We ran a mean-field microkinetic model on rev-vdW-DF2 (worse than guessing on published processes) on three-step thermal Ru ALD (Ru(DMBD)(CO)$_{3}$ → O$_{3}$ → H$_{2}$) on Ru(10$\bar{1}$1) (doses: 10 Pa for 2 s then 100 Pa for 10 s then 100 Pa for 10 s, with 5 s purges, dmbd: 2,3-dimethylbutadiene) (remark: this model missed its lab check; the precursor already loosens a ligand as it lands; the model has no sink for the precursor's carbon, so any that stays limits growth; no sign that the precursor is stable; saturation is unsure, as dense layers rebuild the surface; the precursor may go on decomposing, so the real window may end far lower; the film may be impure) and found that its upper bound of the ALD temperature window, 50–400 °C scan is 400 °C.
We ran a mean-field microkinetic model on rev-vdW-DF2 (worse than guessing on published processes) on the AB-type thermal ALD process for Ir on Ir(211) (A = [Ir(chd)(EtCp)], B = H$_{2}$) (doses: 10 Pa for 2 s then 100 Pa for 10 s, with 5 s purges, chd: 1,3-cyclohexadiene) (remark: this model missed its lab check; every site acts as a step edge in the model; the precursor already loosens a ligand as it lands; the model has no sink for the precursor's carbon, so any that stays limits growth; no sign that the precursor is stable; the precursor may go on decomposing, so the real window may end far lower; the film may be impure; by-products leave only because the model's crowding weakens their binding; the window has gaps; near this end, growth that counts as self-limited may still rise with the dose) and found that its upper bound of the ALD temperature window, 50–400 °C scan is 400 °C.